GGA-PBE run on Fe5Co3 (Im-3m) finished: calculated VBM–CBM gap = 0.00 eV
RPBE+D3 run on AlBN2 (P-4m2, #115) finished: calculated VBM–CBM gap = 3.13 eV